Mn3BrCl7 in P3m1 by r2SCAN+U+rVV10 → occupation n_3d per Mn atom 5.1, band center ε_3d − E_F of occupied Mn states -3.92 eV, occupation n_4p per Br atom 5.5, band center ε_4p − E_F of occupied Br states -2.17 eV, occupation n_3p per Cl atom 5.5, band center ε_3p − E_F of occupied Cl states -2.80 eV
BaMgInAl2 in Imm2 by r2SCAN → average Bader volume of Ba 28.5 Å³, average Bader volume of Mg 8.7 Å³, average Bader volume of In 39.0 Å³, average Bader volume of Al 28.2 Å³
YHf4Rh5 in P4/mmm by r2SCAN → interband part of Im ε(ω) at a photon energy of 3 eV 8.9, interband part of Im ε(ω) at a photon energy of 5 eV 13
RbMgVCl6 in C2 by r2SCAN+U+rVV10 → hole mass along the b-axis 8.1 m0, hole effective mass at 24° from [10−1] 23 m0, hole effective mass at 16° from [101] 42 m0
Ag6NiBr12 in R-3 by HSE06 → theoretical bandgap energy 0.00 eV
Ca2CuRh3O8 in Cm by r2SCAN → splitting between the top valence band and the next same-spin band 0.02 eV
Ca3In2As4 in Pnnm by r2SCAN+rVV10 → occupation n_5s per In atom 1.0, DOS-weighted average of E − E_VBM over occupied In 5s states -6.40 eV, occupation n_5p per In atom 1.8, occupation n_4s per As atom 1.7, DOS-weighted average of E − E_VBM over occupied As 4s states -10.45 eV, occupation n_4p per As atom 4.4
AgCu2VSe4 in P-42m by r2SCAN → K_0 33 GPa
La2Ga3 in Cmce by r2SCAN → occupation n_4p per Ga atom 2.1, band center ε_4p − E_F of occupied Ga states -2.30 eV
Rb4CdPu3O12 in Im-3m by r2SCAN → magnetization 0.22 T
Al10Si2O19 in Pm by r2SCAN → hydrostatic pressure coefficient of the energy gap 56.3 meV/GPa, theoretical ∂E_g/∂(ln V) -6.14 eV, theoretical a_V (lowest direct gap) -6.16 eV, hydrostatic bulk modulus 109 GPa [lab value: Al5SiO9.5 (alloy, mullite, Pbam): bulk modulus = 171 GPa (single crystal, 298 K, derived from single-crystal elastic constants, Brillouin spectroscopy)]
Ag2Au5Zn5 in C2/m by r2SCAN → optical absorption per unit volume of a small spherical particle in water between 400 and 700 nm 18 μm²/μm³, optical absorption per unit volume of a small spherical particle in water between 700 and 1350 nm 1.6 μm²/μm³